Calculated properties

formula; space group; system; observed; theory; remark; result
TiAlO3; R3c; -; -; r²SCAN+rVV10; doubtful: it includes the strain energy of another functional's geometry; alloy formation enthalpy from the R-3c parent compounds Al2O3 and Ti2O3 123.9 meV/atom
(110) CoRh surface; P4/mmm; 7.5 Å thick; -; DFT (PBE); -; vacuum work function 4.88 eV
Zr3Ge3N8; R3; neutral N vacancy (next to 1 Ge), 28-atom supercell, elemental reference states; -; DFT (PBEsol); -; E_form 2.21 eV
(11-20) ordered In0.4Ga0.2Al0.4Sb surface; R3m; 4.5 Å thick; -; DFT (PBE); -; theoretical energy band gap 1.17 eV
GaAlNAs; P3m1; neutral Al self-interstitial, 36-atom supercell, elemental reference states; -; PET-OMat-S (machine-learned potential); -; E_form -1.97 eV
(11-20) ordered Mg0.2Cd0.4Zn0.4Te surface; R3m; 8.9 Å thick; -; DFT (r2SCAN); -; CBM depth below vacuum 3.44 eV
zinc-blende InSb; F-43m; (110) surface, 11.6 Å film; -; DFT (r2SCAN); -; surface energy σ 0.45 J m⁻²
(110) zincblende aluminum phosphide surface; -; 7.8 Å thick; -; DFT (LDA); -; CBM depth below vacuum 4.71 eV
(11-20) ordered Hg0.5Zn0.5Se0.5Te0.5 surface; P3m1; 8.6 Å thick; -; hybrid DFT (HSE06); -; CBM depth below vacuum 4.01 eV
(110) MnNiZn2 surface; P4/mmm; 7.4 Å thick; -; DFT (PBEsol); doubtful: it includes the strain energy of another functional's geometry; surface energy σ 1.89 J m⁻²
ZrPtS2Te2; Pm; Br dopant on a Te site (next to 2 Pt and 1 Zr), 1 out of 8; -; DFT (PBE); -; average DOS within approximately ±0.4 eV of the Fermi level 0.280 states/eV per atom
FeCu; P4/mmm; (110) surface, 5.2 Å film; -; LDA (VWN); -; net magnetic moment μ 1.41 μ_B/atom
(111) L12 LiAu3 surface; -; 9.2 Å thick; -; DFT (PBEsol); -; "average distance from each atom to its closest neighbor 2.797 Å; extent of the slab's atomic coordinates along the surface normal 7.303 Å; minimum atomic pair distance r_min 2.774 Å"
ordered Hf0.5Ti0.5N; C2; neutral Hf vacancy (site 3 of 3), 36-atom supercell; -; DFT (PBEsol); -; "mean outward NN displacement Δr around the defect 0.048 Å; maximum host-atom displacement 0.151 Å"
CoNi2Si6; P-3m1; Mn substituting for Co, 1 in 4; -; DFT (PBE); doubtful; average DOS within approximately ±0.4 eV of the Fermi level 0.258 states/eV per atom
GeSi11; P1; -; -; RPBE; doubtful: the k-points may have missed a band edge, or a crossing of bands; "theoretical maximum bandgap in the neighbourhood of the Fermi energy 0.846 eV; theoretical energy separation between the highest filled and lowest empty states 0.846 eV"
(111) lanthanum hexaboride surface; Pm-3m; 7.2 Å thick; -; DFT (PBEsol); doubtful; average DOS within approximately ±0.2 eV of the Fermi level 0.114 states/eV per atom
(010) Ta3CN2 surface; Amm2; 4.6 Å thick; -; DFT (PBEsol); -; average DOS within approximately ±0.2 eV of the Fermi level 1.045 states/eV per atom
(001) cubic rubidium borohydride surface; F-43m; 17.4 Å thick; -; hybrid DFT (HSE06); -; theoretical minimum direct band gap 6.742 eV
YCdInO4; R3m; neutral O self-interstitial, 28-atom supercell; -; HSE06@PBE; -; "theoretical maximum bandgap in the neighbourhood of the Fermi energy 2.473 eV; theoretical energy separation between the highest filled and lowest empty states 2.473 eV"
(110) rocksalt strontium selenide surface; -; 19.7 Å thick; -; HSE06@PBE; -; valence band maximum below the vacuum level 4.74 eV
(11-20) PtNiAl3 surface; P3m1; 8.3 Å thick; -; DFT (PBE); -; "average distance from each atom to its closest neighbor 2.472 Å; extent of the slab's atomic coordinates along the surface normal 6.302 Å; minimum atomic pair distance r_min 2.411 Å"
ZrTa5C6; C2/m; -; -; PET-MAD-S 1.6 (machine-learned potential); -; "Hill shear modulus 146.6 GPa; Hill Young's modulus EH 367.2 GPa; VRH Poisson's ratio 0.252; vL (polycrystal) 5.843 km/s; shear sound speed (polycrystalline) 3.363 km/s; ΘD (elastic) 494.1 K"
(001) ordered Si0.5Ge0.5 surface; C2/c; d_slab = 8.3 Å, hydrogen termination; -; DFT (PBEsol); -; surface energy γ relative to the bulk crystal and gas-phase H2 0.531 J m⁻²
Sn2Si4C5Ge; P3m1; neutral C vacancy (site 2 of 5), 36-atom supercell, elemental reference states; -; PET-OMat-S (machine-learned potential); -; E_form 3.81 eV
TaSe4; P4/mcc; -; -; DFT (PBEsol); -; average DOS within approximately ±0.4 eV of the Fermi level 0.272 states/eV per atom
thallium(I) oxide; R-3m; 2D slab, N = 3 layers; -; rev-vdW-DF2; -; valence band maximum below the vacuum level 4.91 eV
(001) FeSi-type chromium monosilicide surface; -; 11.4 Å thick; CrSi (P213): work function 3.47 eV (298 K); DFT (PBE); doubtful; vacuum work function 4.37 eV
MgCdZn2S4; Amm2; neutral S vacancy (next to 2 Mg and 2 Zn), 32-atom cell, from the pure elements; -; optB88-vdW; doubtful: it includes the strain energy of another functional's geometry; E_form 4.44 eV
(11-20) GaAlAsBi surface; R3m; 10.8 Å thick; -; PBE+D3(BJ); -; surface energy σ 0.56 J m⁻²
dicopper antimonide; P4/nmm; Pb dopant on a Sb site, 1 out of 8; -; PET-OMat-S (machine-learned potential); -; substitution energy E_sub 0.47 eV
thortveitite-type cadmium pyroarsenate; -; Cl dopant on an O site (site 2 of 3), 1 out of 21; -; DFT (PBE); -; substitution energy E_sub 1.88 eV